Simulation summary

Compound & Space group & System & experiment & Functional & Result \\
\hline
CuPN$_2$ & I$\bar{4}$2d, #122 & -2.4% biaxial strain in the (001) plane & - & r2SCAN & photon energy at which the absorption coefficient reaches 10 μm⁻¹ 3.543 eV; power reflection coefficient at 589 nm 19.30 %; n at 589 nm 2.567; absorption index k at 589 nm 0.000; n at 193 nm 2.168; absorption index k at 193 nm 0.955 \\
Y2InGa2N5 & I4mm & on the lattice of Sc2InGa2N5 & - & PBEsol & photon energy at which the absorption coefficient reaches 10 μm⁻¹ 2.670 eV; power reflection coefficient at 589 nm 28.70 %; n at 589 nm 3.271; absorption index k at 589 nm 0.332; n at 193 nm 2.213; absorption index k at 193 nm 1.867 \\
Cu$_2$SnZnO$_4$ & P2/m, #10 & at 16 GPa & - & r2SCAN & photon energy at which the absorption coefficient reaches 10 μm⁻¹ 3.066 eV; power reflection coefficient at 589 nm 18.36 %; n at 589 nm 2.499; absorption index k at 589 nm 0.018; n at 193 nm 1.653; absorption index k at 193 nm 0.688 \\
AlHf2NbO8 & I-4m2 & -2.4% biaxial strain in the (001) plane & - & PBEsol & photon energy at which the absorption coefficient reaches 10 μm⁻¹ 4.052 eV; power reflection coefficient at 589 nm 14.40 %; n at 589 nm 2.223; absorption index k at 589 nm 0.000; n at 193 nm 2.513; absorption index k at 193 nm 1.016 \\
SbScO$_3$ & R3m, #160 & - & - & HSE06 & photon energy at which the absorption coefficient reaches 10 μm⁻¹ 4.928 eV; power reflection coefficient at 589 nm 11.41 %; n at 589 nm 2.020; absorption index k at 589 nm 0.000; n at 193 nm 2.788; absorption index k at 193 nm 0.772 \\
In$_4$Al$_2$Sb$_3$As$_3$ & P$\bar{4}$m2, #115 & +1.2% biaxial strain in the (001) plane & - & M08-HX & photon energy at which the absorption coefficient reaches 10 μm⁻¹ 3.358 eV; power reflection coefficient at 589 nm 23.77 %; n at 589 nm 2.903; n at 193 nm 3.511; absorption index k at 193 nm 3.056 \\
Y$_2$Al$_3$InN$_6$ & P1, #1 & - & - & HSE06 & photon energy at which the absorption coefficient reaches 10 μm⁻¹ 4.342 eV; power reflection coefficient at 589 nm 17.68 %; n at 589 nm 2.451; absorption index k at 589 nm 0.000; n at 193 nm 2.752; absorption index k at 193 nm 1.674 \\
Mo3WS12 & Cm & - & - & rev-vdW-DF2 & photon energy at which the absorption coefficient reaches 10 μm⁻¹ 1.271 eV; power reflection coefficient at 589 nm 40.95 %; n at 589 nm 3.530; absorption index k at 589 nm 1.841; n at 193 nm 1.192; absorption index k at 193 nm 1.541 \\
Rb3IrH6 & Fm-3m & at 3 GPa & - & HSE06 & photon energy at which the absorption coefficient reaches 10 μm⁻¹ 5.866 eV; power reflection coefficient at 589 nm 9.169 %; n at 589 nm 1.869; absorption index k at 589 nm 0.000; n at 193 nm 3.038; absorption index k at 193 nm 0.953 \\
Ba$_2$BiTaO$_6$ & C2/m, #12 & - & - & HSE06 & photon energy at which the absorption coefficient reaches 10 μm⁻¹ 4.277 eV; power reflection coefficient at 589 nm 13.80 %; n at 589 nm 2.182; absorption index k at 589 nm 0.000; n at 193 nm 2.642; absorption index k at 193 nm 1.095 \\
Y$_2$Ga$_4$ScAlN$_8$ & Amm2, #38 & - & - & HSE06 & photon energy at which the absorption coefficient reaches 10 μm⁻¹ 4.241 eV; power reflection coefficient at 589 nm 16.62 %; n at 589 nm 2.377; absorption index k at 589 nm 0.000; n at 193 nm 2.708; absorption index k at 193 nm 1.541 \\
La$_3$Cu$_3$Sb$_4$ & I$\bar{4}$3d, #220 & -1.5% biaxial strain in the (110) plane & - & PBEsol & photon energy at which the absorption coefficient reaches 10 μm⁻¹ 1.105 eV; power reflection coefficient at 589 nm 54.34 %; n at 589 nm 4.508; absorption index k at 589 nm 3.026; n at 193 nm 1.235; absorption index k at 193 nm 2.213 \\
HfZrSi$_2$C$_4$ & P3m1, #156 & - & - & ωB97X & photon energy at which the absorption coefficient reaches 10 μm⁻¹ 5.816 eV; power reflection coefficient at 589 nm 19.31 %; n at 589 nm 2.568; absorption index k at 589 nm 0.000; n at 193 nm 3.227; absorption index k at 193 nm 1.470 \\
Na$_3$CrH$_6$ & C2/m, #12 & -1% biaxial strain in the (001) plane & - & PBEsol & photon energy at which the absorption coefficient reaches 10 μm⁻¹ 3.303 eV; power reflection coefficient at 589 nm 12.57 %; n at 589 nm 2.098; absorption index k at 589 nm 0.000; n at 193 nm 1.732; absorption index k at 193 nm 1.388 \\
Cs$_2$MoF$_6$ & P$\bar{3}$m1, #164 & - & - & vdW-DF2 & photon energy at which the absorption coefficient reaches 10 μm⁻¹ 4.841 eV; power reflection coefficient at 589 nm 6.497 %; n at 589 nm 1.684; absorption index k at 589 nm 0.000; n at 193 nm 1.682; absorption index k at 193 nm 0.683 \\
SeO$_2$ & Pmc2$_1$, #26 & +1% biaxial strain in the (010) plane & unstrained SeO2 (P42/mbc): refractive index = 1.76 (at 589 nm) & DSH & photon energy at which the absorption coefficient reaches 10 μm⁻¹ 6.970 eV; power reflection coefficient at 589 nm 9.666 %; n at 589 nm 1.902; absorption index k at 589 nm 0.000; n at 193 nm 2.438; absorption index k at 193 nm 0.000 \\
AgInS$_2$ & Pna2$_1$, #33 & - & AgInS2 (chalcopyrite, I-42d): refractive index = 2.5 & HSE06 & photon energy at which the absorption coefficient reaches 10 μm⁻¹ 3.053 eV; n at 193 nm 2.605; absorption index k at 193 nm 1.447 \\
ordered Cd$_{0.75}$Zn$_{0.25}$S & R$\bar{3}$m, #166 & - & - & GW (G0W0@r2SCAN) & photon energy at which the absorption coefficient reaches 10 μm⁻¹ 3.348 eV; power reflection coefficient at 589 nm 24.18 %; n at 589 nm 2.935; absorption index k at 589 nm 0.008; n at 193 nm 1.669; absorption index k at 193 nm 2.118 \\
MgPb3S2SeTe & I4mm & -0.8% uniaxial strain along [110] & - & HSE06 & photon energy at which the absorption coefficient reaches 10 μm⁻¹ 2.051 eV; power reflection coefficient at 589 nm 41.07 %; n at 589 nm 4.485; absorption index k at 589 nm 0.600; n at 193 nm 1.386; absorption index k at 193 nm 1.943 \\
ScY$_6$GaN$_8$ & P3m1, #156 & - & - & revTPSS & photon energy at which the absorption coefficient reaches 10 μm⁻¹ 2.337 eV; power reflection coefficient at 589 nm 25.15 %; n at 589 nm 2.969; absorption index k at 589 nm 0.337; n at 193 nm 2.194; absorption index k at 193 nm 1.395 \\
InBiSb$_2$S$_3$Te$_3$ & Pm, #6 & - & - & HSE06+D3(BJ) & photon energy at which the absorption coefficient reaches 10 μm⁻¹ 1.471 eV; power reflection coefficient at 589 nm 52.35 %; n at 589 nm 5.359; absorption index k at 589 nm 2.133; n at 193 nm 1.115; absorption index k at 193 nm 1.660 \\
ordered ZnSe$_{0.2}$Te$_{0.8}$ & I$\bar{4}$, #82 & - & - & evGW0@r2SCAN & photon energy at which the absorption coefficient reaches 10 μm⁻¹ 3.550 eV; power reflection coefficient at 589 nm 22.83 %; n at 589 nm 2.830; absorption index k at 589 nm 0.000; n at 193 nm 1.893; absorption index k at 193 nm 2.479 \\
Cs$_2$CdPH & P2$_1$/m, #11 & - & - & HSE06 & photon energy at which the absorption coefficient reaches 10 μm⁻¹ 2.527 eV; power reflection coefficient at 589 nm 20.07 %; n at 589 nm 2.623; absorption index k at 589 nm 0.000; n at 193 nm 1.708; absorption index k at 193 nm 1.054 \\
VCoNiSi$_3$ & R3m, #160 & +1.5% uniaxial strain along [1-100] & - & r2SCAN & photon energy at which the absorption coefficient reaches 10 μm⁻¹ 1.221 eV; power reflection coefficient at 589 nm 50.64 %; n at 589 nm 4.703; absorption index k at 589 nm 2.364; n at 193 nm 1.785; absorption index k at 193 nm 2.589 \\